triclinic As2F12Mn (P-1) by HSE06 (remark: doubtful) -> hole mass (harmonic mean over directions) 6.292 m_e
Ag2InBSe4 (I-4) by LDA -> hole mass (harmonic mean over directions) 0.630 m_e
Sr5Ca3Ni2S12 (R32) by r2SCAN (remark: doubtful: two programs disagree under PBEsol) -> hole mass (harmonic mean over directions) 0.768 m_e
rhombohedral BrSbSr2 (R-3m) by LAK -> hole mass (harmonic mean over directions) 0.596 m_e
orthorhombic Hg2MgS3 (Imm2) by PBEsol -> hole mass (harmonic mean over directions) 0.203 m_e
monoclinic NO3Sc3 (P2_1/m) by HLE16 -> hole mass (harmonic mean over directions) 1.367 m_e
Na3BrI2 (I4/mmm) by r2SCAN+D3(BJ) -> hole mass (harmonic mean over directions) 0.943 m_e
monoclinic Ga2MgSe2Te2 (C2) by MS2 -> hole mass (harmonic mean over directions) 0.350 m_e
Al3BAs2P2 (Cm) by GAM -> hole mass (harmonic mean over directions) 0.302 m_e, shear modulus (Hill average) 58.50 GPa, Young's modulus (Hill average) 142.1 GPa, highest zone-centre vibration of the computed cell 645.5 cm⁻¹, Poisson's ratio (Hill average) 0.215, Vickers hardness (empirical estimate) 8.833 GPa
WO2Cl2 (Cc) by HSE12s (remark: doubtful) -> hole mass (harmonic mean over directions) 2.200 m_e
monoclinic ordered Mg0.25Cd0.5Zn0.25Te (Cm) by r2SCAN -> hole mass (harmonic mean over directions) 0.335 m_e
rhombohedral BrClZr (R3m), nanosheet, 2 layers thick by BEEF-vdW -> hole mass (harmonic mean over directions) 0.476 m_e
monoclinic Cd4HgSe5TeZn (Cm) by r2SCAN -> hole mass (harmonic mean over directions) 0.215 m_e, energy of mixing from Cd4Zn2Se5Te and Cd4Hg2Se5Te in the Cm structure 4.898 meV/atom
CsHgInCl6 (P312) by HSE06 (remark: doubtful) -> hole mass (harmonic mean over directions) 4.378 m_e
orthorhombic S3SnZr (Pnma) by r2SCAN -> hole mass (harmonic mean over directions) 0.701 m_e
tetragonal ordered Sr0.5Ca0.5Al2Po4 (P422) by PBEsol -> hole mass (harmonic mean over directions) 0.152 m_e, highest zone-centre vibration of the computed cell 323.4 cm⁻¹, energy of mixing from SrAl2Po4 and CaAl2Po4 in the I422 structure 0.101 meV/atom, shear modulus (Hill average) 15.62 GPa, Young's modulus (Hill average) 39.72 GPa, Poisson's ratio (Hill average) 0.271